With vdW-DF3-opt2, we obtain for GaInLaY (space group P4mm) a formation energy per atom of -0.57 eV atom⁻¹.

Calculations on Ba3PtAu2As3 (space group R32) with SCAN+rVV10 yield a formation energy per atom of -1.17 eV atom⁻¹.

Calculations on Ge₂Mo₂NbZr (space group P4mm) with hybrid DFT (HSE06) yield a formation energy per atom of -0.46 eV atom⁻¹.

Calculations on ZrTi4C5 (space group I4/m) with PET-OMAD-S (machine-learned potential) yield a formation energy per atom of -0.88 eV atom⁻¹.

Calculations on ordered BaAl₂Si₁.₅Sn₀.₅ (space group P-4m2) with PBEsol+D3 yield a formation energy per atom of -0.28 eV atom⁻¹.

With hybrid DFT (HSE06), we obtain for AsCo₂SbSe₂ (space group P2₁) a formation energy per atom of -0.34 eV atom⁻¹.

Calculations on C₂Hf₃ (space group R-3m) with r²SCAN+rVV10 yield a formation energy per atom of -0.98 eV atom⁻¹.

Calculations on CdN₂Si (space group I-42d) with MACE-MPA-0+D3(BJ) (machine-learned potential) yield a formation energy per atom of -0.71 eV atom⁻¹.